Simulation summary

Calculations on chalcopyrite silver gallium disulfide [I4̄2d, No. 122] (+3% biaxial strain parallel to (110), zero out-of-plane strain) with HSE06 yield an average nearest-neighbor distance ⟨dNN⟩ of 2.394 Å, a shortest Ag nearest-neighbour distance of 2.612 Å and a maximum distance from Ag to its first-shell neighbors of 2.656 Å. With r2SCAN, we obtain for LaMoN₃ [Pmc2₁, No. 26] (+1.6% strain along the [010] axis, no transverse cell relaxation) an average nearest-neighbor distance ⟨dNN⟩ of 1.976 Å, a shortest Mo nearest-neighbour distance of 1.790 Å and a maximum distance from Mo to its first-shell neighbors of 2.014 Å. Calculations on LaAgCdSb₂ [P3m1, No. 156] (under +3% shear between [112̄0] and [11̄00]) with HSE06 yield an average nearest-neighbor distance ⟨dNN⟩ of 2.920 Å, a shortest La nearest-neighbour distance of 3.205 Å and a maximum distance from La to its first-shell neighbors of 4.044 Å. Calculations on TiOsGa₂ [F4̄3m, No. 216] (at the lattice parameters of TiOsAl₂) with r2SCAN yield an average nearest-neighbor distance ⟨dNN⟩ of 2.651 Å and a mean Ga-site bond distance (CN = 8) of 2.651 Å.